Q: What does r²SCAN + SOC give for electrons as charge carriers in Ag1 Al1 Hg2 Se4 (I-42m, tetragonal) (remark: The undoped crystal's own electrons and holes change the coefficient by 10 μV/K or more up to 10¹⁸ per cm³ at 600 K and up to 10¹⁸ at 900 K, and the second set's often at heavier doping and lower temperature too. Those values hang on the gap, and on giving electrons and holes the same relaxation time. r2SCAN usually makes a gap too narrow. HSE06 gives these bands a gap of 0.93 eV)?
A: The Seebeck coefficient at 600 K and a carrier concentration of 1e+18 cm⁻³ is -237 uV/K and the Seebeck coefficient at 600 K and a carrier concentration of 1e+19 cm⁻³ is -105 uV/K.

Task: estimate the HSE06 + SOC result for holes in the valence band of layered perovskite K2MgF4 (remark: The holes are so heavy that they may hop rather than move in bands, which the calculation assumes).
Answer: Seebeck coefficient at 600 K and a carrier concentration of 1e+18 cm⁻³ 888 uV/K, Seebeck coefficient at 600 K and a carrier concentration of 1e+19 cm⁻³ 689 uV/K, Seebeck coefficient at 600 K and a carrier concentration of 1e+20 cm⁻³ 492 uV/K and Seebeck coefficient at 600 K and a carrier concentration of 1e+21 cm⁻³ 299 uV/K

Q: What does HSE06 + SOC give for electrons as charge carriers in Al2 Bi1 In1 S6 (C2/c, monoclinic)?
A: The Seebeck coefficient at 600 K and a carrier concentration of 1e+18 cm⁻³ is -628 uV/K, the Seebeck coefficient at 600 K and a carrier concentration of 1e+19 cm⁻³ is -430 uV/K, the Seebeck coefficient at 600 K and a carrier concentration of 1e+20 cm⁻³ is -238 uV/K and the Seebeck coefficient at 600 K and a carrier concentration of 1e+21 cm⁻³ is -75 uV/K.

Q: What does HSE06 + SOC give for electrons as charge carriers in Al1 F9 Sc2 (P-3m1, trigonal)?
A: The Seebeck coefficient at 600 K and a carrier concentration of 1e+18 cm⁻³ is -876 uV/K, the Seebeck coefficient at 600 K and a carrier concentration of 1e+19 cm⁻³ is -678 uV/K, the Seebeck coefficient at 600 K and a carrier concentration of 1e+20 cm⁻³ is -480 uV/K and the Seebeck coefficient at 600 K and a carrier concentration of 1e+21 cm⁻³ is -281 uV/K.

Q: What does r²SCAN + SOC give for holes in the valence band of Ca1 F7 P1 (P-1, triclinic) (remark: The holes are so heavy that they may hop rather than move in bands, which the calculation assumes)?
A: The Seebeck coefficient at 600 K and a carrier concentration of 1e+18 cm⁻³ is 866 uV/K, the Seebeck coefficient at 600 K and a carrier concentration of 1e+19 cm⁻³ is 668 uV/K, the Seebeck coefficient at 600 K and a carrier concentration of 1e+20 cm⁻³ is 469 uV/K and the Seebeck coefficient at 600 K and a carrier concentration of 1e+21 cm⁻³ is 268 uV/K.

Task: estimate the r²SCAN + SOC result for holes in the valence band of Ba1 Ga1 O7 Y1 Zn3 (P6_3mc, hexagonal).
Answer: Seebeck coefficient at 600 K and a carrier concentration of 1e+18 cm⁻³ 807 uV/K, Seebeck coefficient at 600 K and a carrier concentration of 1e+19 cm⁻³ 608 uV/K, Seebeck coefficient at 600 K and a carrier concentration of 1e+20 cm⁻³ 410 uV/K and Seebeck coefficient at 600 K and a carrier concentration of 1e+21 cm⁻³ 211 uV/K

Task: estimate the r²SCAN + SOC result for electrons as charge carriers in Al1 F3 (P4/mbm, tetragonal).
Answer: Seebeck coefficient at 600 K and a carrier concentration of 1e+18 cm⁻³ -509 uV/K, Seebeck coefficient at 600 K and a carrier concentration of 1e+19 cm⁻³ -313 uV/K and Seebeck coefficient at 600 K and a carrier concentration of 1e+20 cm⁻³ -138 uV/K

Q: What does HSE06 + SOC give for electrons as charge carriers in Ba3 Bi2 Mg1 O9 (P-3m1, trigonal)?
A: The Seebeck coefficient at 600 K and a carrier concentration of 1e+18 cm⁻³ is -357 uV/K, the Seebeck coefficient at 600 K and a carrier concentration of 1e+19 cm⁻³ is -174 uV/K and the Seebeck coefficient at 600 K and a carrier concentration of 1e+20 cm⁻³ is -56 uV/K.

Task: estimate the HSE06 + SOC result for holes in the valence band of Ba1 Bi4 O12 Sr3 (P1, triclinic).
Answer: Seebeck coefficient at 600 K and a carrier concentration of 1e+18 cm⁻³ 697 uV/K, Seebeck coefficient at 600 K and a carrier concentration of 1e+19 cm⁻³ 499 uV/K, Seebeck coefficient at 600 K and a carrier concentration of 1e+20 cm⁻³ 303 uV/K and Seebeck coefficient at 600 K and a carrier concentration of 1e+21 cm⁻³ 121 uV/K

Q: What does HSE06 + SOC give for electrons as charge carriers in O3 Ti1 Tl2 (Pnma, orthorhombic)?
A: The Seebeck coefficient at 600 K and a carrier concentration of 1e+18 cm⁻³ is -494 uV/K, the Seebeck coefficient at 600 K and a carrier concentration of 1e+19 cm⁻³ is -301 uV/K, the Seebeck coefficient at 600 K and a carrier concentration of 1e+20 cm⁻³ is -146 uV/K and the Seebeck coefficient at 600 K and a carrier concentration of 1e+21 cm⁻³ is -61 uV/K.

Q: What does HSE06 + SOC give for electrons as charge carriers in rynersonite (CaTa2O6)?
A: The Seebeck coefficient at 600 K and a carrier concentration of 1e+18 cm⁻³ is -688 uV/K, the Seebeck coefficient at 600 K and a carrier concentration of 1e+19 cm⁻³ is -490 uV/K, the Seebeck coefficient at 600 K and a carrier concentration of 1e+20 cm⁻³ is -296 uV/K and the Seebeck coefficient at 600 K and a carrier concentration of 1e+21 cm⁻³ is -128 uV/K.

Task: estimate the r²SCAN + SOC result for holes in SrGa2S4 (Cccm).
Answer: Seebeck coefficient at 600 K and a carrier concentration of 1e+18 cm⁻³ 708 uV/K, Seebeck coefficient at 600 K and a carrier concentration of 1e+19 cm⁻³ 510 uV/K, Seebeck coefficient at 600 K and a carrier concentration of 1e+20 cm⁻³ 313 uV/K and Seebeck coefficient at 600 K and a carrier concentration of 1e+21 cm⁻³ 124 uV/K

Task: estimate the HSE06 + SOC result for holes in the valence band of Cu2 Se2 Sn1 Te2 Zn1 (C2, monoclinic).
Answer: Seebeck coefficient at 600 K and a carrier concentration of 1e+18 cm⁻³ 491 uV/K, Seebeck coefficient at 600 K and a carrier concentration of 1e+19 cm⁻³ 352 uV/K, Seebeck coefficient at 600 K and a carrier concentration of 1e+20 cm⁻³ 180 uV/K and Seebeck coefficient at 600 K and a carrier concentration of 1e+21 cm⁻³ 75 uV/K

Q: What does HSE06 + SOC give for electrons in NaIn (Fd-3m)?
A: The Seebeck coefficient at 600 K and a carrier concentration of 1e+18 cm⁻³ is -26 uV/K, the Seebeck coefficient at 600 K and a carrier concentration of 1e+19 cm⁻³ is -26 uV/K, the Seebeck coefficient at 600 K and a carrier concentration of 1e+20 cm⁻³ is -28 uV/K and the Seebeck coefficient at 600 K and a carrier concentration of 1e+21 cm⁻³ is -36 uV/K.

Q: What does HSE06 + SOC give for electrons as charge carriers in Ag2 Ge1 S4 Sr1 (I222, orthorhombic)?
A: The Seebeck coefficient at 600 K and a carrier concentration of 1e+18 cm⁻³ is -424 uV/K, the Seebeck coefficient at 600 K and a carrier concentration of 1e+19 cm⁻³ is -234 uV/K and the Seebeck coefficient at 600 K and a carrier concentration of 1e+20 cm⁻³ is -102 uV/K.

Task: estimate the r²SCAN + SOC result for holes in the valence band of In1 O3 Sc1 (Pnma, orthorhombic).
Answer: Seebeck coefficient at 600 K and a carrier concentration of 1e+18 cm⁻³ 695 uV/K, Seebeck coefficient at 600 K and a carrier concentration of 1e+19 cm⁻³ 497 uV/K, Seebeck coefficient at 600 K and a carrier concentration of 1e+20 cm⁻³ 303 uV/K and Seebeck coefficient at 600 K and a carrier concentration of 1e+21 cm⁻³ 139 uV/K